Simulation summary

crystal  symmetry  case  method  result
silicon monoselenide  Cmc2₁, No. 36  -  AMSET (on HSE06's bands)  μe in the photodiode 75.5 cm2/V·s; μh (photodiode) 27.5 cm2/V·s
NiNb₄Ge(101) surface  P4/mcc, No. 124  spin polarisation off  r2SCAN  work function φ 4.05 eV